At the r²SCAN+rVV10 shifted to the HSE06 gap level, C6H5F3N2OS (Pnma) shows a refractive index na at 589 nm of 1.88, a refractive index along the b axis at 589 nm of 1.54 and a refractive index along the c axis at 589 nm of 1.96.